Computed values

Crystal, Theory, Remark, Result
"Al-Sr-Ca-O-N glass (cation ratio Al:Sr:Ca = 72:17:11, N/(N+O) = 0.12)", r2SCAN+rVV10, a learned potential made the glass, mass density 3.326 g/cm³; elastic modulus 112 GPa; average coordination number of the cations 4.80; average bond length 2.082 Å; energy of formation ΔEf -3.01 eV per atom
"glassy W–Nb–Ni (50 at.% W, 32 at.% Nb and 18 at.% Ni)", r2SCAN meta-GGA, a learned potential made the glass, mass density 13.72 g/cm³; average coordination number 12.6; average bond length 2.859 Å; energy of formation ΔEf 0.221 eV per atom
amorphous In75Zn19Sn6 oxide, r2SCAN+rVV10, a learned potential made the glass, mass density 6.710 g/cm³; elastic modulus 110 GPa; average coordination number of the cations 5.41; average bond length 2.131 Å; energy of formation ΔEf -1.74 eV per atom
"glassy Cu–Ni–B (75 at.% Cu, 17 at.% Ni and 8 at.% B)", r2SCAN meta-GGA, a learned potential made the glass, mass density 8.744 g/cm³; average coordination number 12.0; average bond length 2.484 Å; energy of formation ΔEf 0.0826 eV per atom
Sr0.5Si0.3Al0.2Ox glass, a learned potential, -, mass density 3.638 g/cm³; atomic density 65.71 atoms/nm³; average coordination number of the cations 5.444
"Al-Hf-O-N glass (cation ratio Al:Hf = 77:23, N/(N+O) = 0.48)", r2SCAN+rVV10, a learned potential made the glass, mass density 5.137 g/cm³; elastic modulus 188 GPa; average coordination number of the cations 4.62; average bond length 1.934 Å; energy of formation ΔEf -2.36 eV per atom
"Al-Hf-O-N glass (cation ratio Al:Hf = 56:44, N/(N+O) = 0.4)", r2SCAN+rVV10, a learned potential made the glass, mass density 6.644 g/cm³; elastic modulus 174 GPa; average coordination number of the cations 5.01; average bond length 1.993 Å; energy of formation ΔEf -2.61 eV per atom
gallium indium zinc oxide glass (Ga0.5In0.43Zn0.07O1.465), r2SCAN+rVV10, a learned potential made the glass, mass density 6.026 g/cm³; elastic modulus 105 GPa; average coordination number of the cations 4.96; average bond length 2.018 Å; energy of formation ΔEf -1.88 eV per atom
Zn0.14Hf0.06Si0.05Te0.75Ox glass, r2SCAN+rVV10, a learned potential made the glass, mass density 5.536 g/cm³; elastic modulus 48.9 GPa; average coordination number of the cations 4.21; average bond length 1.961 Å; energy of formation ΔEf -1.41 eV per atom
amorphous Zr39Hf35Ti17La9 oxide, r2SCAN+rVV10, a learned potential made the glass, mass density 6.727 g/cm³; elastic modulus 126 GPa; average coordination number of the cations 6.41; average bond length 2.137 Å; energy of formation ΔEf -3.65 eV per atom
Al0.55Mg0.31Si0.14Ox glass, a learned potential, -, mass density 2.787 g/cm³; atomic density 82.81 atoms/nm³; average coordination number of the cations 4.40
"Ga–Ge–Se glass (30 at.% Ga, 8 at.% Ge and 62 at.% Se)", r2SCAN+rVV10, a learned potential made the glass, mass density 4.652 g/cm³; elastic modulus 31.2 GPa; average coordination number 3.06; average bond length 2.432 Å; energy of formation ΔEf -0.481 eV per atom